Br3FrMn in No. 194 by r²SCAN+U+rVV10 => me* (DOS) 1.6 m_e, conduction-band effective DOS at 300 K 5e+19 per cm³, ΔE to next CB (same spin) 0.16 eV, hole effective mass mh* 4.4 m_e, m*_DOS,h 17 m_e, effective density of states in the valence band at 300 K 1.7e+21 per cm³
C9H9CuNO2S in No. 2 by r²SCAN+rVV10 => me* (DOS) 14 m_e, conduction-band effective DOS at 300 K 1.4e+21 per cm³, ΔE to next CB (same spin) 0.01 eV, hole effective mass mh* 19 m_e, m*_DOS,h 12 m_e, effective density of states in the valence band at 300 K 9.8e+20 per cm³
Ba2Cu5F14 in C2/c by r2SCAN meta-GGA => me* (DOS) 17 m_e, conduction-band effective DOS at 300 K 1.7e+21 per cm³, ΔE to next CB (same spin) 0.22 eV, hole effective mass mh* 37 m_e, m*_DOS,h 14 m_e, effective density of states in the valence band at 300 K 1.3e+21 per cm³
C14H10CoN8O2 in No. 12 by r²SCAN+rVV10 => me* (DOS) 11 m_e, conduction-band effective DOS at 300 K 9.3e+20 per cm³, ΔE to next CB (same spin) 0.78 eV, m*_DOS,h 13 m_e, effective density of states in the valence band at 300 K 1.1e+21 per cm³, VB1–VB2 splitting in the spin channel of the VBM 0.14 eV
O8Se2TlV in No. 12 by r2SCAN meta-GGA => me* (DOS) 5.4 m_e, conduction-band effective DOS at 300 K 3.1e+20 per cm³, ΔE to next CB (same spin) 1.00 eV, hole effective mass mh* 16 m_e, m*_DOS,h 12 m_e, effective density of states in the valence band at 300 K 1e+21 per cm³
NaO8W2Y in No. 82 by r2SCAN meta-GGA => me* (DOS) 4.0 m_e, conduction-band effective DOS at 300 K 2e+20 per cm³, gap to the next-higher conduction band 0.42 eV, hole effective mass mh* 3.5 m_e, m*_DOS,h 7.4 m_e, effective density of states in the valence band at 300 K 5.1e+20 per cm³
BaK2N4O8 in No. 12 by r2SCAN meta-GGA => me* (DOS) 17 m_e, conduction-band effective DOS at 300 K 1.8e+21 per cm³, gap to the next-higher conduction band 0.00 eV, hole effective mass mh* 3.6 m_e, m*_DOS,h 7.6 m_e, effective density of states in the valence band at 300 K 5.2e+20 per cm³
O2SSmY in No. 156 by r2SCAN meta-GGA => me* (DOS) 1.1 m_e, conduction-band effective DOS at 300 K 2.8e+19 per cm³, gap to the next-higher conduction band 2.16 eV, hole effective mass mh* 1.2 m_e, m*_DOS,h 3.0 m_e, effective density of states in the valence band at 300 K 1.3e+20 per cm³